Simulation summary

r2SCAN meta-GGA predicts that Mn3Fe2Pd2 [R3m] (on the lattice of Mn3Fe2Co2) has an average nearest-neighbor distance of 2.342 Å and a mean distance between the palladium site and the 12 closest atoms of 2.474 Å.
DFT (PBEsol) predicts that tetragonal GdCo2Ge2 [I4/mmm] (using the NpCo2Ge2 cell parameters) has an average nearest-neighbor distance of 2.447 Å and a mean distance between the gadolinium site and the 16 closest atoms of 3.106 Å.
DFT (PBEsol) predicts that Fe2CoGe [F-43m] (+2% uniaxial strain along [001], other dimensions held) has an average nearest-neighbor distance of 2.455 Å, a shortest Co–neighbor distance in the first coordination shell of 2.455 Å and a largest Co–ligand distance in the first coordination shell of 2.455 Å.
DFT (PBEsol) gives Mn3Ge [Pm-3n] (on the lattice of Mo3Ge) an average nearest-neighbor distance of 2.525 Å and a mean distance between the manganese site and the 14 closest atoms of 2.851 Å.
HSE06 hybrid DFT gives rhombohedral Cd2HfTiO6 [R3] (+3% [0001] uniaxial strain, lateral dimensions fixed) an average nearest-neighbor distance of 2.025 Å, a shortest Hf–neighbor distance in the first coordination shell of 2.026 Å and a largest Hf–ligand distance in the first coordination shell of 2.143 Å.
r2SCAN meta-GGA gives cubic Nb6WSi [Pm-3] (using the V6WSi cell parameters) an average nearest-neighbor distance of 2.442 Å and a mean distance between the niobium site and the 14 closest atoms of 2.765 Å.
r2SCAN meta-GGA predicts that monoclinic Y3ScPt4Ag4 [Cm] (+3.6% [100] uniaxial strain, lateral dimensions fixed) has an average nearest-neighbor distance of 2.821 Å, a shortest Y–neighbor distance in the first coordination shell of 2.863 Å and a largest Y–ligand distance in the first coordination shell of 3.314 Å.
DFT (PBEsol) gives hexagonal DyFe3B2 [P6/mmm] (+6.75% [11-20]/[0001] shear strain) an average nearest-neighbor distance of 2.140 Å, a shortest B–neighbor distance in the first coordination shell of 1.994 Å and a largest B–ligand distance in the first coordination shell of 2.113 Å.
r2SCAN meta-GGA predicts that WP2 [C2/m] (+2.25% shear strain between [010] and [100]) has an average nearest-neighbor distance of 2.377 Å, a shortest P–neighbor distance in the first coordination shell of 2.183 Å and a largest P–ligand distance in the first coordination shell of 2.772 Å.
r2SCAN meta-GGA gives tetragonal FeRhPd2 [P4/mmm] (using the FeRhNi2 cell parameters) an average nearest-neighbor distance of 2.542 Å and a mean distance between the palladium site and the 12 closest atoms of 2.563 Å.
r2SCAN meta-GGA gives a sheet of SnGeS4 an average nearest-neighbor distance of 2.453 Å, a thickness t measured between outermost atomic centres of 2.877 Å, a lattice parameter a of 3.544 Å, a lattice constant b of 6.155 Å and a mean distance between the sulfur site and the 3 closest atoms of 2.494 Å.
DFT (PBEsol) predicts that LiB [P63/mmc] (on the lattice of RhB) has an average nearest-neighbor distance of 2.117 Å and a mean distance between the lithium site and the 6 closest atoms of 2.191 Å.
r2SCAN meta-GGA predicts that hexagonal Ru2B3 [P63/mmc] (+3.38% [11-20]/[0001] shear strain) has an average nearest-neighbor distance of 2.027 Å, a shortest Ru–neighbor distance in the first coordination shell of 2.157 Å and a largest Ru–ligand distance in the first coordination shell of 2.226 Å.
r2SCAN meta-GGA predicts that Pd4Cu3Pb [I4/mmm] (on the lattice of Pd4Cu3Ge) has an average nearest-neighbor distance of 2.557 Å and a mean distance between the lead site and the 14 closest atoms of 2.808 Å.
r2SCAN meta-GGA gives tetragonal YCu2GeP [I4mm] (using the YRu2GeP cell parameters) an average nearest-neighbor distance of 2.533 Å and a mean distance between the copper site and the 4 closest atoms of 2.411 Å.
HSE06 hybrid DFT gives BaZnGe2O6 [R-3] (on the lattice of SrZnGe2O6) an average nearest-neighbor distance of 1.942 Å and a mean distance between the barium site and the 6 closest atoms of 2.562 Å.